Simulation summary

| Formula | Symmetry | Functional | Electronic density of states N(E_F) with SO coupling [per eV per atom] |
|---|---|---|---|
| trigonal In₂PtRh₃La₂ | P3m1, No. 156 | DFT (r2SCAN) | 0.55 |